DFT results

Calculations on the (10-11) surface of Hf2Co17 (R-3m) with r2SCAN yield a surface energy γ of 2.36 J/m2.

With r2SCAN+rVV10, we obtain for the (121) facet of inverse perovskite Sr3GeO (Pnma) a surface energy γ of 0.80 J/m2.

Calculations on the (021) surface of Na3SbO4 (P2/c) with r2SCAN yield a surface energy γ of 0.81 J/m2.

With r2SCAN, we obtain for the (103) facet of CaBa2O3 (Fddd) a surface energy γ of 0.46 J/m2.

Calculations on the (010) facet of BiHgSb (C2/m) with r2SCAN+rVV10 yield a surface energy γ of 0.39 J/m2.

Calculations on the (105) facet of Al2ZnAu7 (I4/mmm) with r2SCAN yield a surface energy γ of 0.85 J/m2.

With r2SCAN, we obtain for the (11-2) facet of NbCaO4 (P2_1/c) a surface energy γ of 0.86 J/m2.

Calculations on the (112) surface of FeCoPd6 (P4/mmm) with r2SCAN yield a surface energy γ of 1.54 J/m2.

With r2SCAN, we obtain for the (11-20) facet of InMgSc (P6_3/mmc) a surface energy γ of 1.05 J/m2.

With r2SCAN, we obtain for the (10-12) facet of CoFe3 (P-6m2) a surface energy γ of 2.05 J/m2.

With r2SCAN, we obtain for the (10-11) facet of Pd3MnO8 (R-3m) a surface energy γ of 1.27 J/m2.

With r2SCAN+rVV10, we obtain for the (11-1) facet of ZnSO4·H2O (C2/c) a surface energy γ of 0.69 J/m2.